Computed values

the gas-phase dissociation InH2(NMe2) → InH(NMe2) + H by CCSD(T)//ωB97X-D3(BJ) (remark: not checked against measurements) → bond dissociation energy at 0 K 3.07 eV
an isolated pair of neutral B and C atoms, lowest electronic state found, spin-unrestricted by scalar-relativistic r2SCAN → net number of unpaired electrons at 1.2 Å 3
monoclinic HfO2 (P21/c), Si migration by the vacancy mechanism, path: the lowest for long-range travel along one line, on Hf's site, paired with a vacancy of Hf, charge -4 by GGA-PBEsol (remark: not checked against measurements) → diffusion barrier 4.37 eV
Ge (Fd-3m) with B on 3.12% of the Ge sites (1.4×10²¹ cm⁻³), periodic array of neutral dopants, at the undoped r2SCAN lattice, no spin-orbit coupling, conduction band edge taken at L by HSE06 on r2SCAN geometries (remark: not checked against measurements) → dopant scattering strength for holes 0.40 eV from the band edge at scattering vector 0.78 Å⁻¹, as rms matrix element times cell volume 26 eV Å³
monoclinic zirconia (P21/c), Sn-on-Zr substitution, Δμi = 0 for all elements, relative to the elemental phases by HSE (remark: a hybrid suits this metal reservoir poorly; not checked against measurements) → formation energy for EF in the middle of the band gap 6.34 eV, most stable charge state with the Fermi level at midgap 0.00 e, formation energy at the VBM for charge state 0 6.34 eV, formation energy at the VBM for charge state -2 15.12 eV
vapor-phase Se(CF3)Cl splitting into neutral SeCl and CF3 fragments by CCSD(T)//ωB97X-D3(BJ) (remark: not checked against measurements) → bond dissociation energy at 0 K 2.53 eV
dissociation of an isolated TeOCl2 molecule into TeOCl and Cl⁻ upon capture of a free electron by B2GP-PLYP-D3(BJ)//ωB97X-D3(BJ) (remark: not checked against measurements) → minimum energy thermochemically required for the reaction at 0 K -0.89 eV
wurtzite-phase Al0.67Sc0.33N(0001) layer between two aluminum (111) contacts held at the same potential, 8 cation planes thick, ordered alloy with zigzag chains of the rarer cation, fcc Al strained to fit the film, abrupt single-domain model, with 1/3 H added for each outermost cation at its top interface, polarized toward the top interface by r2SCAN+rVV10 (remark: not checked against measurements; an electrode reconstructed) → out-of-plane zero-field polarization of the structure at the film center, relative to the layered hexagonal phase 106.1 μC/cm², D (mid-film) 106.3 μC/cm², out-of-plane strain at the film centre with respect to bulk constrained to the same in-plane lattice 0.1 %
gaseous Ni(CO)2(py), name: dicarbonyl(pyridine)nickel by PBE0-D3(BJ)//ωB97X-D3(BJ) (remark: not checked against measurements; the double hybrid and the other functionals disagree) → VIE 6.81 eV, IE_ad 6.26 eV
c-silicon, Re at a substitutional site, charge state -1 by r²SCAN → Re–Si distance to the 4 nearest Si neighbors 2.34 Å, Re–Si bond-stretching stiffness for each of the 4 Si atoms closest to Re 12.3 eV/Å²
non-crystalline In-Zn oxide of metal composition In:Zn = 2:1, O vacancy (charge +1; the missing O was bonded to 3 In and 1 Zn; nearest metals In at 1.8 Å, In at 2.2 Å, Zn at 2.2 Å, In at 2.8 Å and In at 3.6 Å) by r²SCAN (remark: not checked against measurements; a learned potential made the glass; it may ionize in a larger cell; this form is never the stable one in HSE06) → rms EPR linewidth ΔB_rms (whole pattern, In, Ga and H hyperfine structure) 374.2 mT, root-mean-square width of the entire electron spin resonance spectrum arising from indium, gallium and hydrogen hyperfine interactions (neglecting the nucleus that broadens it most) 42.2 mT, spin participation number divided by the number of atoms in the cell (N ≈ 170) 0.064
indium gallium zinc oxide (ZnInGaO4) (R3m), Ge-on-Zn substitution, ordered structure, charge state +2, phonon-carrier scattering neglected, defect concentration 1×10²⁰ cm⁻³, directionally averaged by HSE06 (partly with r2SCAN force constants) + T-matrix and Boltzmann transport (remark: the same calculation in r2SCAN missed its lab check on dopants that give free carriers; the real, disordered material conducts heat much less well) → phonon thermal conductivity at 300 K with the defect's mass mismatch but unchanged force constants 25.3 W/(m K)